Ga3Zr4Si5 in Cm by DFT (r2SCAN) -> mean radius of the first coordination shell around the zirconium site 2.911 Å